Crystal  System  Theory  Remark  Core-level C 1s binding energy (from the vacuum level of the adsorbate-free surface, calibrated to one measured line) [eV]
amorphous SiO2 with 4.1 OH per nm²  C atom (in a molecule with no bond to the surface; bonded to 3 H and N; one of 8 alike) of intact adsorbed Sn(NMe2)4, coverage 0.69 per nm²  HSE06 ΔSCF on r2SCAN+rVV10 geometries  its lab check passed, but had no case like this; one small patch, and a learned potential made the glass; the surface is metastable, as it has a lower form; at best metastable, as a reacted form is lower  291.57